DFT results

| Compound | Symmetry | Method | Result |
|---|---|---|---|
| Cd4SSe2Te | P-4m2 | DFT-r2SCAN | formation energy -0.71 eV/atom |
| Mg2HgZnSe4 | Pmm2 | DFT-r2SCAN | formation energy -0.99 eV/atom |
| CdMgSr4P2As2 | Pm | r2SCANh | computed band-gap energy 1.76 eV |
| Sn2AlGaCo4 | Pmmm | DFT-r2SCAN | average distance d_avg from Sn to the 8 nearest atoms 2.589 Å |